Compound & Symmetry & Case & Functional & Remark & Result \\
\hline
SiC & P63mc & N on Si's site at the C core of the basal 30° Shockley partial, 4H polytype, Burgers vector 1/3⟨1-100⟩, line along ⟨11-20⟩, glide plane (0001), core structure: glide set, with its core atoms paired along the line, one defect per 12.3 Å of line & r2SCAN & this method missed its lab check in Si & binding energy to the dislocation (positive = attractive) at a Fermi level 0.44 eV above the VBM 1.05 eV; binding energy to the dislocation (positive = attractive) at a Fermi level 1.85 eV above the VBM 1.92 eV \\
GaN & P63mc & Se on N's site at the threading mixed (a+c) dislocation, Burgers vector 1/3⟨11-23⟩, line along [0001], glide plane (1-100), lowest core structure found, one defect per 10.4 Å of line & dielectric-dependent r2SCAN hybrid on r2SCAN geometries & the same calculation in r2SCAN missed its lab check in Si; may not be converged with the cell's size & defect–dislocation binding energy for q = +1, positive for attraction 2.79 eV \\